When F5H8N2Ti (Pnma) is calculated with r2SCAN+U+rVV10, the effective density of valence states at 300 K is 9.1e+20 per cm³ and the distance to the next valence band of its spin is 0.00 eV.